First-principles data

When the thallium indium iodide Tl2InI5 (Cm) is calculated with r2SCAN+rVV10, the theoretical band gap is 1.96 eV.
When the potassium zinc phosphide KZnP (P63/mmc) is calculated with hybrid DFT (HSE06), the theoretical band gap is 1.67 eV.
We ran r2SCAN+rVV10 on the sodium plutonium chloride NaPuCl5 (C2/c) and found that its theoretical band gap is 0.97 eV.
We ran hybrid DFT (HSE06) on K2Co(C2O4)2·6H2O (P21/c) and found that its theoretical band gap is 4.49 eV.
When the lithium americium tantalum oxide LiAm3TaO6 (R-3c) is calculated with hybrid DFT (HSE06), the theoretical band gap is 1.37 eV.
When CsTl2Pb (P21/m) is calculated with hybrid DFT (HSE06), the theoretical band gap is 0.00 eV.
We ran DFT (r2SCAN) on Y2RhCu intermetallic (P4/mmm) and found that its theoretical band gap is 0.00 eV.
When the thallium chromium uranium sulfide Tl3CrU2S6 (C2/m) is calculated with r2SCAN+rVV10, the theoretical band gap is 0.00 eV.
When As4 Si1 Sr3 (Pnma) is calculated with r2SCAN+rVV10, the theoretical band gap is 1.41 eV.
When the lanthanum tantalum nitride LaTaN3 (P21/c) is calculated with hybrid DFT (HSE06), the theoretical band gap is 1.43 eV.
When La2Zn6Ga3 intermetallic (P-62m) is calculated with DFT (r2SCAN), the theoretical band gap is 0.00 eV.
We ran hybrid DFT (HSE06) on Sr2AgCuF8 (P-1) and found that its theoretical band gap is 3.08 eV.
We ran hybrid DFT (HSE06) on As1 Na2 Rb1 S4 (I-42m) and found that its theoretical band gap is 3.21 eV.
When the zinc manganese oxide ZnMn3O10 (P-1) is calculated with hybrid DFT (HSE06), the theoretical band gap is 3.67 eV.
When indium phosphate (Pnma) is calculated with GW (G0W0 from r2SCAN), the theoretical band gap is 6.02 eV. As measured, InPO4 (orthorhombic, Cmcm) has a band gap of 4.5 eV.
We ran hybrid DFT (HSE06) on the rubidium cerium yttrium selenide Rb3CeY3Se8 (R-3m) and found that its theoretical band gap is 1.99 eV.
When Ge1 O6 Sn1 Ti1 (P-31c) is calculated with hybrid DFT (HSE06), the theoretical band gap is 4.09 eV.
When Tl3MoF6 (R-3m) is calculated with hybrid DFT (HSE06), the theoretical band gap is 1.78 eV.
We ran hybrid DFT (HSE06) on RbAc2IrO6(O2) (P2/m) and found that its theoretical band gap is 0.46 eV.
When κ-Hf9W4Fe is calculated with DFT (r2SCAN), the theoretical band gap is 0.00 eV.
We ran hybrid DFT (HSE06) on the rubidium potassium uranium chloride Rb2KUCl6 (C2/m) and found that its theoretical band gap is 2.82 eV.
We ran r2SCAN+rVV10 on Ag2PbThBr8 (P-1) and found that its theoretical band gap is 2.92 eV.
We ran r2SCAN+rVV10 on C14H18N4 (Pc) and found that its theoretical band gap is 2.85 eV.
We ran DFT (r2SCAN) on the rubidium lithium copper fluoride RbLi4Cu3F12 (Im-3) and found that its theoretical band gap is 0.00 eV.